{"formula": "YAlSe₃", "sg": "#6", "case": "(20-1)-oriented surface", "xc": "r2SCAN+rVV10", "remark": "may be polar", "surface energy per unit area [J/m2]": 0.44}
{"formula": "Cr3GeC", "sg": "Cmcm", "xc": "r2SCAN", "shear modulus of elasticity [GPa]": 95, "Young's modulus of elasticity [GPa]": 232}